{"compound": "chalcopyrite magnesium silicon arsenide", "system": "neutral point defect Si(As), supercell size: 32 atoms", "method": "DFT-r2SCAN", "net spin moment of the cell [μB]": 1, "largest spin moment on one atom [μB]": 0.202}
{"compound": "CdZnTe2", "space_group": "P3m1", "system": "under -0.5% of biaxial strain in the (0001) plane", "method": "DFT-PBE", "lattice constant a [Å]": 4.474, "lattice constant c [Å]": 7.503}
{"compound": "chromium(II) telluride", "system": "thin film exposing the (10-10) face, approx. thickness 10 Å, Se instead of the outermost Te", "method": "DFT (LDA)", "net magnetic moment [μB per atom]": 1.87}
{"compound": "trigonal As2Be2Mg", "space_group": "#164", "system": "neutral point defect V(Be), pure-element reservoirs, 45-atom supercell", "method": "DFT-PBEsol", "formation energy [eV]": 1.05}
{"compound": "TaNb3", "space_group": "Fm-3m", "method": "DFT-PBEsol", "density of states within about 0.2 eV of the Fermi level [states/eV per atom]": 1.458, "mean Fermi velocity [10⁵ m/s]": 5.364}
{"compound": "Ga6P3Sb2As", "space_group": "C2", "system": "(100) surface, 12.3 Å film", "method": "HSE06@PBE", "computed smallest direct gap [eV]": 1.436}
{"compound": "trigonal trimagnesium diphosphide(11-20) surface", "space_group": "#164", "system": "6.2-Å-thick slab", "method": "DFT-PBE", "computed band gap [eV]": 0.69, "experiment": "bulk Mg3P2 (Ia-3): band gap 1.6 eV (approximate value)"}
{"compound": "MnCoPd2", "space_group": "Pmmm", "system": "(110) surface, 8.9 Å film", "method": "DFT-PBE", "density of states within about 0.2 eV of the Fermi level [states/eV per atom]": 0.999, "spin polarisation near the Fermi level [%]": -65.84, "largest spin moment on one atom [μB]": 3.972}
{"compound": "Mg2PBr", "space_group": "P-6m2", "method": "AM05", "volume [Å³ per atom]": 25.0}
{"compound": "rhombohedral CaN2ScTl(11-20) surface", "space_group": "#160", "system": "5.1-Å-thick slab", "method": "PET-OMAD-S (machine-learned potential)", "surface energy [J/m²]": 1.39}
{"compound": "rhombohedral lithium iron dioxide(11-20) surface", "space_group": "#166", "system": "5.6-Å-thick slab", "method": "DFT-r2SCAN", "density of states within about 0.2 eV of the Fermi level [states/eV per atom]": 0.561, "spin polarisation near the Fermi level [%]": 16.50, "largest spin moment on one atom [μB]": 3.518}
{"compound": "CdHgSTe", "space_group": "P3m1", "system": "(11-20) surface, 4.4 Å film", "method": "DFT-PBE", "electron affinity [eV]": 3.68}
{"compound": "hexagonal Co5Fe(11-20) surface", "space_group": "#187", "system": "7.4-Å-thick slab", "method": "DFT-PBEsol", "surface energy [J/m²]": 2.84}
{"compound": "3R-moly disulfide", "space_group": "#160", "system": "2D form, N = 2 layers", "method": "HSE06@PBE", "remark": "doubtful", "electron affinity [eV]": 3.78, "experiment": "MoS2 (P63/mmc): electron affinity 4 eV"}
{"compound": "trigonal Al3AsGa3P5", "space_group": "#156", "system": "neutral point defect V(Ga) (site 3 of 3), pure-element reservoirs, 36-atom supercell", "method": "DFT-r2SCAN", "remark": "doubtful: it includes the strain energy of another functional's geometry", "formation energy [eV]": 4.83}
{"compound": "monoclinic InN5Sc2Y2(100) surface", "space_group": "#12", "system": "19.1-Å-thick slab", "method": "DFT-PBEsol", "surface energy [J/m²]": 3.06}
{"compound": "TaV", "space_group": "Cmmm", "system": "(100) surface, 9.7 Å film", "method": "DFT-PBEsol", "remark": "doubtful: it includes the strain energy of another functional's geometry", "surface energy [J/m²]": 2.61}
{"compound": "orthorhombic manganese(II) selenite(100) surface", "space_group": "#62", "system": "12.0-Å-thick slab", "method": "PET-OMat-S (machine-learned potential)", "remark": "not the ground state", "surface energy [J/m²]": 0.48}
{"compound": "1T-stannic selenide", "space_group": "#164", "system": "2D form, N = 3 layers", "method": "HSEsol", "ionization potential [eV]": 6.48}
{"compound": "monoclinic Bi2Sb2Se3Te3", "space_group": "#8", "system": "2D form, N = 2 layers", "method": "PBE+D3(BJ)", "mean distance to the nearest neighbour [Å]": 2.912, "height between the outermost atoms [Å]": 17.24, "mean spacing of the layers [Å]": 9.815}
{"compound": "orthorhombic Ge3Si2Sn", "space_group": "#31", "system": "point defect Sb(Ge) (next to 4 Si), Sb doping level: 8.33%", "method": "DFT-r2SCAN", "lattice constant a [Å]": 4.127, "lattice constant b [Å]": 12.31, "lattice constant c [Å]": 5.700, "mean distance from the doped site to its 4 nearest neighbours [Å]": 2.621, "change in volume per atom [%]": 2.636}
{"compound": "triclinic BrMoTe4", "space_group": "#2", "system": "2D form, 1L", "method": "DFT-r2SCAN", "hole mass (harmonic mean over directions) [m_e]": 0.660}
{"compound": "rhombohedral GaP6Sb(11-20) surface", "space_group": "#160", "system": "14.5-Å-thick slab", "method": "DFT-r2SCAN", "density of states within about 0.2 eV of the Fermi level [states/eV per atom]": 0.168}
{"compound": "cubic GaHg(001) surface", "space_group": "#198", "system": "8.6-Å-thick slab", "method": "DFT-PBE", "work function [eV]": 4.21}